Computed values

HSE06 gives alpha-cristobalite GeO2 a formation energy per atom of -1.68 eV atom⁻¹. Measurements on GeO2 (hexagonal, P3121) find a formation enthalpy of -132.58 kcal/mol (298 K, fluorine bomb calorimetry). SCAN+rVV10 gives KMgP [P4/nmm] a formation energy per atom of -0.81 eV atom⁻¹. OFR2 gives WIr4Al5 [P4/mmm] a formation energy per atom of -0.72 eV atom⁻¹. PBEsol predicts that Hf7TiN4 [Imm2] has a formation energy per atom of -1.34 eV atom⁻¹. LDA predicts that HfVInC [P-3m1] (remark: doubtful: it includes the strain energy of another functional's geometry) has a formation energy per atom of -0.56 eV atom⁻¹. r2SCAN gives RbLiTl2BrCl3 [Pm] a formation energy per atom of -1.57 eV atom⁻¹. PBEsol gives BePb4S5 [Immm] a formation energy per atom of -0.44 eV atom⁻¹. PBEsol predicts that Al2Ir [Pmmm] has a formation energy per atom of -0.61 eV atom⁻¹. r2SCAN predicts that Ga7AlSb8 [R3m] has a formation energy per atom of -0.23 eV atom⁻¹. TPSS gives Ti3Mo3Ge2Si [P-62m] a formation energy per atom of -0.56 eV atom⁻¹. PET-OMat-S (machine-learned potential) predicts that AlPt2In [Pmm2] has a formation energy per atom of -0.64 eV atom⁻¹. rev-vdW-DF2 gives Pt3TeSe5 [R3] (remark: doubtful: it includes the strain energy of another functional's geometry) a formation energy per atom of -0.36 eV atom⁻¹. MACE-MPA-0 (machine-learned potential) gives CaBiO2I [Cmcm] a formation energy per atom of -2.00 eV atom⁻¹. HSE06 gives Ta3IrGa5 [P-62m] a formation energy per atom of -0.23 eV atom⁻¹. r2SCAN gives LaRh2B2C [I4/mmm] a formation energy per atom of -0.69 eV atom⁻¹. LDA gives AlNbO4 [I41md] (remark: doubtful: it includes the strain energy of another functional's geometry) a formation energy per atom of -3.16 eV atom⁻¹. LAK predicts that CsLiS [P4/nmm] has a formation energy per atom of -1.40 eV atom⁻¹. optB88-vdW gives Cd3Zn2Te5 [R3m] (remark: doubtful: it includes the strain energy of another functional's geometry) a formation energy per atom of -0.41 eV atom⁻¹. optB86b-vdW gives La4TeSe3At4 [Cm] (remark: doubtful: it includes the strain energy of another functional's geometry) a formation energy per atom of -1.72 eV atom⁻¹. r2SCAN gives CaFeO2 [P4/mmm] a formation energy per atom of -2.25 eV atom⁻¹. PBEsol predicts that In3AlPAs3 [R3m] has a formation energy per atom of -0.24 eV atom⁻¹. r2SCAN gives Hf4ZnSnC2 [P-6m2] a formation energy per atom of -0.76 eV atom⁻¹. r²SCAN+D3(BJ) gives YSbO4 [P2_1/c] a formation energy per atom of -2.63 eV atom⁻¹. HSE06 gives CdZn3Se4 [P-43m] a formation energy per atom of -0.83 eV atom⁻¹. PBEsol gives La4P3Se [I4/mmm] a formation energy per atom of -1.73 eV atom⁻¹. PET-MAD-S 1.6+D3(BJ) (machine-learned potential) predicts that α-As2Te3 [C2/m] has a formation energy per atom of -0.02 eV atom⁻¹. Experimentally, it has a formation enthalpy of -37.7 kJ/mol (monoclinic, 298.15 K). r2SCAN gives Na4Br3F [Pm-3m] a formation energy per atom of -2.02 eV atom⁻¹. PBEsol predicts that BaTl2Te4 [Cccm] has a formation energy per atom of -0.56 eV atom⁻¹. MS1 predicts that InGa2BAs3P [Cm] has a formation energy per atom of -0.12 eV atom⁻¹. rVV10 predicts that InGaS3 [P2_1/m] has a formation energy per atom of -0.69 eV atom⁻¹. MACE-MPA-0 (machine-learned potential) predicts that Cu2CdGeSe3Te [Cm] has a formation energy per atom of -0.31 eV atom⁻¹. HSE06 gives HfGeS [P4/nmm] (remark: doubtful: it includes the strain energy of another functional's geometry) a formation energy per atom of -1.18 eV atom⁻¹.